Simulation summary

At the DFT-r2SCAN level, HfPt$_{5}$Al (P4/mmm, No. 123) shows a D(E$_{F}$) with spin-orbit interaction of 0.33 per eV per atom and a SOC-corrected cohesive energy of 6.04 eV atom⁻¹. According to DFT-r2SCAN, Rh$_{4}$Pt$_{2}$Sn$_{2}$B (I4/mmm, No. 139) has a D(E$_{F}$) with spin-orbit interaction of 0.56 per eV per atom. According to DFT-r2SCAN, TiTaFe$_{2}$ (P4/mmm, No. 123) has a D(E$_{F}$) with spin-orbit interaction of 0.56 per eV per atom and a SOC-corrected cohesive energy of 5.49 eV atom⁻¹. According to DFT-r2SCAN, BaBiO$_{3}$ (C2/m, No. 12) has a D(E$_{F}$) with spin-orbit interaction of 0.14 per eV per atom. According to DFT-r2SCAN, PtCu$_{2}$AuZn$_{4}$ (Pmm2, No. 25) has a D(E$_{F}$) with spin-orbit interaction of 0.27 per eV per atom. At the DFT-r2SCAN level, ordered Hf$_{0.25}$Zr$_{0.75}$Zn (P4/mmm, No. 123) shows a D(E$_{F}$) with spin-orbit interaction of 0.17 per eV per atom and a SOC-corrected cohesive energy of 3.89 eV atom⁻¹. According to DFT-r2SCAN, Ti$_{5}$MoSn$_{2}$ (I4/mmm, No. 139) has a D(E$_{F}$) with spin-orbit interaction of 0.79 per eV per atom. According to DFT-r2SCAN, Hf2Pd6Au (C2/m) has a D(E$_{F}$) with spin-orbit interaction of 0.62 per eV per atom. According to DFT-r2SCAN, BiScNbO$_{6}$ (P4$_{2}$nm, No. 102) has a D(E$_{F}$) with spin-orbit interaction of 0.18 per eV per atom. At the DFT-r2SCAN level, Ag$_{2}$Te (P2$_{1}$2$_{1}$2$_{1}$, No. 19) shows a D(E$_{F}$) with spin-orbit interaction of 0.009 per eV per atom. According to DFT-r2SCAN, HfPd6Cu (P4/mmm) has a D(E$_{F}$) with spin-orbit interaction of 0.66 per eV per atom. According to DFT-r2SCAN, Zr$_{3}$NiCuAuAl$_{3}$ (P-6, No. 174) has a D(E$_{F}$) with spin-orbit interaction of 0.39 per eV per atom.